Relaxed structures from a DFT study of the aqueous cleavage of the Si-O bond of Si(OSiH3)F2-OSiH3 (a cluster model of SiO2) by HF2⁻ with NH4⁺; 3 further explicit waters, its parts already together

They can include metastable forms and fragments. Learned potentials proposed many of the starting structures.

An intermediate (4 F, 17 H, 1 N, 5 O and 3 Si atoms, singlet), relaxed in B3LYP-D4 in a continuum of water:
30
pbc="F F F"
F 0.678 1.009 2.516
Si 0.71 0.345 0.952
F -0.899 0.799 0.733
O 0.275 -1.246 1.463
Si 1.077 -2.391 2.317
O 0.828 -0.048 -0.745
Si 2.104 -0.661 -1.581
F 2.382 0.078 1.143
F -3.097 -0.222 -1.578
N -2.292 -1.828 0.576
O -0.611 3.379 -1.217
O -1.115 0.88 -2.271
O 1.201 2.184 0.396
H 2.191 -2.994 1.542
H 1.628 -1.853 3.588
H 0.099 -3.462 2.639
H 2.577 -1.951 -1.022
H 3.248 0.283 -1.647
H 1.624 -0.9 -2.966
H -2.349 -2.814 0.302
H -1.316 3.815 -0.711
H -1.315 -1.599 0.887
H -2.571 -1.227 -0.227
H -0.254 4.069 -1.801
H 1.314 2.772 1.161
H -0.392 0.483 -1.7
H -2.94 -1.666 1.355
H -1.103 1.829 -2.01
H -2.222 0.303 -1.895
H 0.539 2.634 -0.2
